DFT results

a free-standing (101) film of 8 cation layers cut from polar orthorhombic (Pca21) HfO2, polar axis c, with 4 H2O taken up on each face per 36 Å² cell by r²SCAN on r²SCAN+rVV10 geometries (remark: not checked against measurements; includes the effect of the field from its faces' net charge; it may have no barrier to the lower form; only metastable) → slab energy in excess of the bulk crystal and free H$_{2}$O at 0 K, divided by the total area of both surfaces -0.312 J/m2, total energy referenced to the bulk monoclinic (P21/c) crystal and isolated H$_{2}$O molecules at T = 0 K -26.8 meV per cation
T-phase (P42/nmc) Hf$_{0.5}$Zr$_{0.5}$O$_{2}$ (100) film with 8 layers of metal ions and vacuum on both sides, uncapped, strained -1.5% along both in-plane axes, Hf and Zr each occupying every other cation plane, face indexed on a 3.6 × 3.6 × 5.2 Å lattice by one-shot HSE06 on r²SCAN+rVV10 orbitals and geometries (remark: not checked against measurements; the film left that phase as it relaxed, and what it became depends on the search) → surface excess energy per unit area, averaged over both sides and referenced to the equally strained crystal 1.175 J/m2, energy difference ΔE relative to the undeformed monoclinic (P21/c) bulk crystal 470.0 meV per cation
freestanding (111)-oriented ZrO$_{2}$ thin film 5 cation layers thick, cut from the ferroelectric orthorhombic Pca2_1 phase, c as the polar axis, biaxial strain of -1.5%, no adsorbates by r²SCAN+rVV10 (remark: not checked against measurements; includes the effect of the field from its faces' net charge) → surface excess energy per unit area, averaged over both sides and referenced to the equally strained crystal 1.542 J/m2, energy difference ΔE relative to the undeformed monoclinic (P21/c) bulk crystal 480.8 meV per cation